Within DFT-r2SCAN, CaLa$_4$Mg (space group P4/mmm) is found to have an average volume per atom of 37.1 Å3/atom.

Within r2SCAN+rVV10 shifted to the HSE06 gap, KYCdSe$_3$ (space group Cmcm) is found to have a refractive index extrapolated to infinite wavelength of 2.35, an ε$_{inf}$ of 5.50, a 589 nm refractive index of 2.50, a long-wavelength refractive-index anisotropy of 0.108, a birefringence Δn at 589 nm of 0.135 and an Abbe number of 11.

Within r2SCAN shifted to the HSE06 gap, troilite (FeS) (space group P-62c) is found to have a refractive index extrapolated to infinite wavelength of 3.43, an ε$_{inf}$ of 11.8, a 589 nm refractive index of 4.18, a long-wavelength refractive-index anisotropy of 0.039, a birefringence Δn at 589 nm of 0.146 and a direct absorption edge (α = 1 μm⁻¹) of 2.36 eV.

Within DFT-r2SCAN, Ba2InSn3 (space group Cm) is found to have an interband ε$_2$ averaged over 800–2500 nm of 10.

Na8ZrSi6O18 (space group R-3m) was studied in DFT-r2SCAN, where its electron effective mass equals 0.54 m_0.

Within DFT-r2SCAN, GaZr4N2S (space group P-6m2) is found to have a σ$_{abs}$/V for a small spherical nanoparticle in water at λ = 400–700 nm of 17 μm²/μm³ and a σ$_{abs}$/V for a small spherical nanoparticle in water at λ = 700–1350 nm of 5.6 μm²/μm³.

AgCuHfSe$_3$ (space group Cmcm) was studied in DFT-r2SCAN, where its a-axis hole mass m$_h$,a equals 0.22 m_0, its hole eff. mass (c direction) equals 0.90 m_0 and its m$_h$* along b equals 37 m_0.

Within DFT-r2SCAN, PdPt$_6$Ag (space group Amm2) is found to have a palladium 4d density of states at the Fermi energy per eV per palladium atom of 1.41, a platinum 5d density of states at the Fermi energy per eV per platinum atom of 1.59 and a silver 4d density of states at the Fermi energy per eV per silver atom of 0.14.